Calculated properties

r2SCAN meta-GGA predicts that Pr3Si2O8Cl (C2/c) has a highest infrared-active longitudinal optical mode frequency of 1036 cm^-1.

r2SCAN+U and HSE06 predicts that Ca₂NbMoO₆ (C2/m) has a highest infrared-active longitudinal optical mode frequency of 756 cm^-1.

r2SCAN and r2SCAN+rVV10 gives Ba₂AuAs (Fm3̄m) a highest infrared-active longitudinal optical mode frequency of 148 cm^-1.

r2SCAN and r2SCAN+rVV10 gives CdBr2 (R-3m) a highest infrared-active longitudinal optical mode frequency of 185 cm^-1.

r2SCAN meta-GGA gives Sr2Cu2TeSeF2 (P4mm) a highest infrared-active longitudinal optical mode frequency of 367 cm^-1.

r2SCAN meta-GGA predicts that YBiO₃ (Pnma) has a highest infrared-active longitudinal optical mode frequency of 610 cm^-1.

r2SCAN meta-GGA gives alpha-Y₂TiO₅ a highest infrared-active longitudinal optical mode frequency of 884 cm^-1.

r2SCAN meta-GGA predicts that CaCu₂O₄ (Pmna) has a highest infrared-active longitudinal optical mode frequency of 715 cm^-1.

r2SCAN+U and HSE06 predicts that BaCr₂O₄ (Pmmn) has a highest infrared-active longitudinal optical mode frequency of 678 cm^-1.

r2SCAN meta-GGA predicts that Ag₃(SeO₄)F (P4̄3m) has a highest infrared-active longitudinal optical mode frequency of 849 cm^-1.

r2SCAN and PBEsol+U predicts that Cu₂MnSiS₄ (I4̄2m) has a highest infrared-active longitudinal optical mode frequency of 522 cm^-1.

r2SCAN meta-GGA gives LaAsP4 (P21/m) a highest infrared-active longitudinal optical mode frequency of 466 cm^-1.

r2SCAN meta-GGA gives Y(SeO₃)F (P2₁/c) a highest infrared-active longitudinal optical mode frequency of 872 cm^-1.

r2SCAN and HSE06 gives ordered Sr₀.₅Ca₀.₅N (C2/m) a highest infrared-active longitudinal optical mode frequency of 480 cm^-1.

r2SCAN meta-GGA predicts that Be₂Ge₂As₃P (C2) has a highest infrared-active longitudinal optical mode frequency of 579 cm^-1.

r2SCAN and r2SCAN+rVV10 gives tetragonal rubidium hexaiodotellurate (P4/mnc) (remark: has imaginary modes) a highest infrared-active longitudinal optical mode frequency of 177 cm^-1.